Simulation summary

With r²SCAN, we obtain for Sc$_{4}$PtCu$_{3}$ [P4/mmm] a volume per atom of 17.1 Å3/atom. Calculations on C9H27Si3Sn [R32] with r2SCAN+rVV10 yield an average volume of tin atoms by Bader partitioning of 33.9 Å³, an average volume of silicon atoms by Bader partitioning of 9.5 Å³, an average volume of carbon atoms by Bader partitioning of 14.4 Å³ and an average volume of hydrogen atoms by Bader partitioning of 7.8 Å³. With r2SCAN+rVV10 shifted to the HSE06 gap, we obtain for Cs$_{2}$KTlBr$_{6}$ [Fm-3m] a direct absorption coefficient at 589 nm of 0.00 per μm and a limiting efficiency of a 0.5-micrometre-thick solar cell based on the direct absorption spectrum of 4.6 %. Calculations on K2HfTiO5 [Cmc21] with r2SCAN shifted to the HSE06 gap yield a threshold energy for direct absorption of 1 per micrometer of 5.46 eV, a calculated E$_{onset}$ − E$_{g}$ of 0.08 eV, a threshold energy for direct absorption of 10 per micrometer of 5.66 eV, a direct absorption coefficient at 589 nm of 0.00 per μm and a limiting efficiency of a 0.5-micrometre-thick solar cell based on the direct absorption spectrum of 0.0 %.